{"compound": "pair of neutral Na and Cs atoms in vacuum", "system": "lowest-energy state found, μ > 0 for Cs(δ+) polarity", "method": "scalar-relativistic r2SCAN", "net electric dipole at a pair distance of 2 Å [D]": 4.15, "net electric dipole at a pair distance of 2.2 Å [D]": 4.12, "net electric dipole at a pair distance of 2.4 Å [D]": 4.12, "net electric dipole at a pair distance of 2.6 Å [D]": 4.16, "net electric dipole at a pair distance of 2.8 Å [D]": 4.27, "net electric dipole at a pair distance of 3 Å [D]": 4.40}
{"compound": "gaseous GeN", "system": "name: germanium mononitride", "method": "ωB97M-V without VV10//ωB97X-D3(BJ)", "μ [D]": 3.20}
{"compound": "gaseous GaCl(NH2)", "system": "name: amidochlorogallium", "method": "ωB97M-V without VV10//ωB97X-D3(BJ)", "μ [D]": 2.60}
{"compound": "gaseous SnH2(OMe)", "system": "name: dihydrido(methoxo)tin", "method": "ωB97M-V without VV10//ωB97X-D3(BJ)", "μ [D]": 1.42}
{"compound": "pair of neutral B and Tc atoms in vacuum", "system": "lowest-energy state found, μ > 0 for Tc(δ+) polarity", "method": "scalar-relativistic r2SCAN", "net electric dipole at a pair distance of 0.9 Å [D]": 0.86, "net electric dipole at a pair distance of 1 Å [D]": 2.71, "net electric dipole at a pair distance of 1.1 Å [D]": 2.78, "net electric dipole at a pair distance of 1.2 Å [D]": 3.34, "net electric dipole at a pair distance of 1.3 Å [D]": 3.66, "net electric dipole at a pair distance of 1.4 Å [D]": 3.81}
{"compound": "gaseous Hf(OB(OSiH3)2)CpCl2", "method": "ωB97X-D3(BJ)", "dipole moment μ [D]": 3.29}
{"compound": "gaseous Nb(C2H5)F4", "method": "ωB97X-D3(BJ)", "dipole moment μ [D]": 2.14}
{"compound": "gaseous InMe2(iPr)", "system": "name: isopropyldimethylindium", "method": "ωB97M-V without VV10//ωB97X-D3(BJ)", "μ [D]": 0.22}
{"compound": "gaseous GeCl3SiCl3", "method": "ωB97X-D3(BJ)", "dipole moment μ [D]": 1.40}
{"compound": "an isolated pair of neutral Li and Mo atoms", "system": "lowest electronic state found, positive if the Mo end is positive", "method": "scalar-relativistic r2SCAN", "net electric dipole at a pair distance of 0.1 Å [D]": 0.46, "net electric dipole at a pair distance of 0.125 Å [D]": 0.45, "net electric dipole at a pair distance of 0.15 Å [D]": 0.46, "net electric dipole at a pair distance of 0.2 Å [D]": 0.49, "net electric dipole at a pair distance of 0.25 Å [D]": 0.55, "net electric dipole at a pair distance of 0.3 Å [D]": 0.65}
{"compound": "pair of neutral Sn and I atoms in vacuum", "system": "lowest-energy state found, μ > 0 for I(δ+) polarity", "method": "scalar-relativistic r2SCAN", "net electric dipole at a pair distance of 2.4 Å [D]": -0.28}
{"compound": "pair of neutral S and Ti atoms in vacuum", "system": "lowest-energy state found, μ > 0 for Ti(δ+) polarity", "method": "scalar-relativistic r2SCAN", "net electric dipole at a pair distance of 1.6 Å [D]": 2.80, "net electric dipole at a pair distance of 1.8 Å [D]": 3.80}
{"compound": "gaseous Rh(OH)3", "system": "name: trihydroxorhodium", "method": "ωB97M-V without VV10//ωB97X-D3(BJ)", "μ [D]": 3.61}
{"compound": "gaseous Ge(SiCl3)Cl3", "system": "name: trichloro(trichlorosilyl)germane", "method": "ωB97M-V without VV10//ωB97X-D3(BJ)", "μ [D]": 1.55}
{"compound": "gaseous Co(C2H4)(CO)2(NO)", "method": "PBE0-D3(BJ)", "electric dipole moment [D]": 2.11, "highest occupied molecular orbital (HOMO) energy [eV]": -6.64, "theoretical HOMO–LUMO gap [eV]": 4.92, "zero-point vibrational energy [kJ/mol]": 205.7, "absolute entropy at 298 K (standard state) [J/(mol K)]": 425, "harmonic IR peak position of the most intense band [1/cm]": 1895}
{"compound": "gaseous ZrOF2", "system": "name: difluorooxozirconium", "method": "ωB97M-V without VV10//ωB97X-D3(BJ)", "μ [D]": 3.67}
{"compound": "gaseous Ir(O)H2", "system": "name: dihydridooxoiridium", "method": "ωB97M-V without VV10//ωB97X-D3(BJ)", "μ [D]": 2.22}
{"compound": "gaseous IrHCl2(CO)3", "method": "ωB97X-D3(BJ)", "dipole moment μ [D]": 5.40}
{"compound": "pair of neutral Ne and Sb atoms in vacuum", "system": "lowest-energy state found, μ > 0 for Sb(δ+) polarity", "method": "scalar-relativistic r2SCAN", "net electric dipole at a pair distance of 3 Å [D]": -0.34, "net electric dipole at a pair distance of 3.25 Å [D]": -0.19}
{"compound": "gaseous NiH(dmap)", "system": "name: (1-dimethylamino-2-propoxo)hydridonickel", "method": "ωB97M-V without VV10//ωB97X-D3(BJ)", "μ [D]": 4.47}
{"compound": "gaseous TiCl3(NEt2)", "method": "PBE0-D3(BJ)", "electric dipole moment [D]": 4.53, "highest occupied molecular orbital (HOMO) energy [eV]": -7.56, "theoretical HOMO–LUMO gap [eV]": 4.82, "zero-point vibrational energy [kJ/mol]": 376.6, "absolute entropy at 298 K (standard state) [J/(mol K)]": 488, "harmonic IR peak position of the most intense band [1/cm]": 488}
{"compound": "gaseous [La(OtBu)3]2", "method": "PBE0-D3(BJ)", "electric dipole moment [D]": 0.63, "highest occupied molecular orbital (HOMO) energy [eV]": -6.92, "theoretical HOMO–LUMO gap [eV]": 6.27, "zero-point vibrational energy [kJ/mol]": 1964.4, "absolute entropy at 298 K (standard state) [J/(mol K)]": 1165, "harmonic IR peak position of the most intense band [1/cm]": 1021}
{"compound": "gaseous ZnCl(OEt)", "method": "PBE0-D3(BJ)", "electric dipole moment [D]": 1.94, "highest occupied molecular orbital (HOMO) energy [eV]": -7.68, "theoretical HOMO–LUMO gap [eV]": 6.54, "zero-point vibrational energy [kJ/mol]": 186.4, "absolute entropy at 298 K (standard state) [J/(mol K)]": 363, "harmonic IR peak position of the most intense band [1/cm]": 1161}
{"compound": "gaseous PdF2", "system": "name: palladium difluoride", "method": "ωB97M-V without VV10//ωB97X-D3(BJ)", "remark": "a ground state's spin is unsure", "μ [D]": 0.00}
{"compound": "gaseous Ti(CH3CH(CH3)O)4", "method": "ωB97X-D3(BJ)", "dipole moment μ [D]": 1.96}
{"compound": "pair of neutral H and Ca atoms in vacuum", "system": "lowest-energy state found, μ > 0 for Ca(δ+) polarity", "method": "scalar-relativistic r2SCAN", "net electric dipole at a pair distance of 0.6 Å [D]": 1.20, "net electric dipole at a pair distance of 0.7 Å [D]": 1.42, "net electric dipole at a pair distance of 0.8 Å [D]": 1.11, "net electric dipole at a pair distance of 0.9 Å [D]": 1.30, "net electric dipole at a pair distance of 1 Å [D]": 1.24, "net electric dipole at a pair distance of 1.1 Å [D]": 1.13}
{"compound": "gaseous quartet Rh(NH2NH)F5", "method": "ωB97X-D3(BJ)", "remark": "a species has a lower, rearranged form; a species is a high-lying quartet, not what would really form", "dipole moment μ [D]": 8.55}
{"compound": "gaseous IrO2F", "system": "name: fluorodioxoiridium", "method": "ωB97M-V without VV10//ωB97X-D3(BJ)", "μ [D]": 0.79}
{"compound": "gaseous Ga(SH)3", "system": "name: tris(sulfanyl)gallium", "method": "ωB97M-V without VV10//ωB97X-D3(BJ)", "μ [D]": 0.03}
{"compound": "pair of neutral K and Ga atoms in vacuum", "system": "lowest-energy state found, μ > 0 for Ga(δ+) polarity", "method": "scalar-relativistic r2SCAN", "net electric dipole at a pair distance of 1.1 Å [D]": -6.13, "net electric dipole at a pair distance of 1.2 Å [D]": -6.44, "net electric dipole at a pair distance of 1.3 Å [D]": -6.66, "net electric dipole at a pair distance of 1.4 Å [D]": -6.80, "net electric dipole at a pair distance of 1.5 Å [D]": -6.87, "net electric dipole at a pair distance of 1.6 Å [D]": -6.90}
{"compound": "gaseous TaCl2Br3", "system": "name: tribromodichlorotantalum", "method": "ωB97M-V without VV10//ωB97X-D3(BJ)", "μ [D]": 0.18}
{"compound": "pair of neutral Al and Ni atoms in vacuum", "system": "lowest-energy state found, μ > 0 for Ni(δ+) polarity", "method": "scalar-relativistic r2SCAN", "net electric dipole at a pair distance of 0.5 Å [D]": 1.22, "net electric dipole at a pair distance of 0.6 Å [D]": 1.58, "net electric dipole at a pair distance of 0.7 Å [D]": 3.16, "net electric dipole at a pair distance of 0.8 Å [D]": 3.62, "net electric dipole at a pair distance of 0.9 Å [D]": 1.66, "net electric dipole at a pair distance of 1 Å [D]": 2.24}